Simulation summary

low-density a-InGaZnO4 (ρ = 5.53 g/cm³), O atom (bonded to 2 In and 1 Ga; 3.55 Å from the defect) at an O vacancy holding one H (charge +1; as H on metal; the missing O was bonded to 4 In; nearest metals In at 2.2 Å, In at 2.3 Å, In at 2.5 Å, In at 2.5 Å and Ga at 3.5 Å) | HSE06 on r2SCAN geometries (remark: such values missed their lab check; a learned potential made the glass) | ¹⁷O NMR quadrupolar coupling parameter C_Q 5.64 MHz